Simulation summary

| compound | system | method | remark | O 1s core-level binding energy (CLBE, from the surface's pre-adsorption vacuum level, aligned to one measured peak) [eV] | O 1s core-level shift with respect to the substrate line [eV] |
|---|---|---|---|---|---|
| α-cristobalite SiO2 (101) with silanol number α_OH = 4.9 nm⁻² (single silanols) | surface O atom (bonded to H and Si, and to Mn of the adsorbate; level with the adsorbate-free surface's top heavy atom) beside the adsorbed product of the step O-Mn(EtCp)* + HCOOH → O-Mn(O2CH)* + EtCpH (earlier: Mn(EtCp)2 binds at O-H and loses EtCp as EtCpH), 0.61 nm⁻² coverage | HSE06 ΔSCF on r2SCAN+rVV10 geometries | its lab check passed, but had no case like this; the product may have lower forms | 539.20 | 1.25 |